Simulation summary

YLa<sub>2</sub>Na<sub>3</sub>S<sub>6</sub> [C2/m] by r2SCAN => electron effective mass along the b axis 0.65 m₀, conduction-band effective mass 3° off the bc-plane normal 0.67 m₀, effective electron mass at 3° to the c direction 0.72 m₀
HgFr<sub>2</sub>Po<sub>2</sub> [C2/m] by r2SCAN+rVV10 => number of electrons in occupied 5d states per Hg atom 9.9, VBM-referenced center of mass of the occupied Hg 5d partial DOS -7.01 eV, number of electrons in occupied 6p states per Po atom 5.0, VBM-referenced center of mass of the occupied Po 6p partial DOS -1.10 eV
Y6P3SeS2 [C2/m] by r2SCAN => mean atoms-in-molecules (AIM) charge on Y 1.80 e, mean atoms-in-molecules (AIM) charge on P -2.04 e, mean atoms-in-molecules (AIM) charge on Se -1.52 e, mean atoms-in-molecules (AIM) charge on S -1.59 e
NiMoWB<sub>2</sub> [Imm2] by r2SCAN => G-modulus 203 GPa, modulus of elasticity 506 GPa, Poisson coefficient 0.25, theoretical density 11.7 g cm⁻³, B 331 GPa, elastic anisotropy (universal index) 0.17